Calculations on ScB₃N₄ (Pm) with AM05 (remark: doubtful) yield a mean clamped-ion dielectric constant of 7.215 and a static refractive index n(0) averaged over directions of 2.686.
With EV93, we obtain for Th4N4BrF3 (I4mm) a mean clamped-ion dielectric constant of 5.253, a static refractive index n(0) averaged over directions of 2.292 and a n_e − n_o of -0.251.
With r2SCAN+D3(BJ), we obtain for Zn2PtO4 (Cmmm) a mean clamped-ion dielectric constant of 4.976 and a static refractive index n(0) averaged over directions of 2.231.
With GGA-PBEsol, we obtain for In₂Sc₂LaN₅ (Imm2) (remark: doubtful) a mean clamped-ion dielectric constant of 10.49 and a static refractive index n(0) averaged over directions of 3.239.
Calculations on yttrium digermanate (P2₁/m) with SOGGA11 yield a mean clamped-ion dielectric constant of 3.343 and a static refractive index n(0) averaged over directions of 1.829. Measurements on Y2Ge2O7 (P41212) find a refractive index of 1.84.
With HLE16, we obtain for CdBeSSe (R3m) a mean clamped-ion dielectric constant of 4.936 and a static refractive index n(0) averaged over directions of 2.222.
With GGA-PBEsol, we obtain for SrNiSeO6 (P312) (at 6 GPa) (remark: doubtful) a mean clamped-ion dielectric constant of 5.920 and a static refractive index n(0) averaged over directions of 2.433.
Calculations on Ca₂Ba₂SiGeTe₈ (Pm) with GGA-PBEsol (remark: doubtful) yield a mean clamped-ion dielectric constant of 8.945 and a static refractive index n(0) averaged over directions of 2.991.